Simulation summary

| compound | symmetry | case | theory | remark | result |
|---|---|---|---|---|---|
| TiVIr₆ | P6̄m2 | under an applied pressure of 5 GPa | GGA-PBEsol | - | mean density of states in a window of roughly ±0.2 eV centred on E_F 0.590 states/eV per atom |
| Ti3CoPd2Ge3 | Amm2 | +0.5% biaxial strain in the (001) plane | r²SCAN | - | a-axis length 3.748 Å; unit-cell parameter b 11.42 Å; unit-cell parameter c 6.290 Å; mass density 7.814 g/cc; nearest-neighbor distance averaged over all atoms 2.479 Å; shortest Ti–neighbor distance in the first coordination shell 2.642 Å |
| BeCu₂ZrS₄ | I4̄2m | - | LDA | doubtful | hole eff. mass (directional harmonic avg.) 0.857 m₀ |
| Pt₆HfGe₄ | P6̄m2 | - | vdW-DF-cx | - | cell volume per atom 16 Å³/atom |